MgNbIrZn in F-43m by r²SCAN => cell volume per atom 15 Å^3/atom